First-principles data

[r2SCAN meta-GGA] Co2ZnGe2 (Pmma): Co 3d electron count per atom (filled states) = 8.0, band center ε_3d − EF of occupied Co states = -2.13 eV, Zn 3d electron count per atom (filled states) = 9.9, band center ε_3d − EF of occupied Zn states = -8.11 eV, Ge 4s electron count per atom (filled states) = 1.5, band center ε_4s − EF of occupied Ge states = -9.49 eV
[r²SCAN+rVV10] SrCaMg2Bi4 (I4mm): elastic stiffness constant C11 = 84.9 GPa, elastic stiffness constant C12 = 28.3 GPa, elastic stiffness constant C13 = 15.7 GPa, elastic stiffness constant C33 = 54.5 GPa, elastic stiffness constant C44 = 20.8 GPa, elastic stiffness constant C66 = 32.9 GPa
[r²SCAN+rVV10] Tl2AgSrCl5 (Cmc2_1): mean Bader effective charge QB of Tl = 0.75 e, mean Bader effective charge QB of Ag = 0.56 e, mean Bader effective charge QB of Sr = 1.62 e, mean Bader effective charge QB of Cl = -0.74 e
[r2SCAN meta-GGA] SrPdGa2Si (Imm2): average imaginary part of the interband relative permittivity (800–2500 nm) = 18
[r2SCAN meta-GGA] HfCuSn (P6_3mc): CIELAB lightness L* = 74, CIELAB a* = 3, yellowness (b*) = -1, C* (CIELAB color) = 4
[r2SCAN meta-GGA] CaLaCu3 (Cmcm): intensity reflection coefficient at 450 nm = 47 %, intensity reflection coefficient at 550 nm = 60 %, intensity reflection coefficient at 633 nm = 71 %, intensity reflection coefficient at 650 nm = 72 %
[r²SCAN+rVV10] KYb(C2O4)2·4H2O (C2/c): E above hull = 33 meV atom⁻¹, cohesive energy of the solid = 4.82 eV per atom, volumetric mass density = 2.78 g/cm3, heat of formation with spin-orbit effects included = -1.486 eV per atom
[r2SCAN meta-GGA] Hf3Ti (Pmm2): ρλ figure of merit along the worst transport axis = 15.4 ×10⁻¹⁶ Ω m²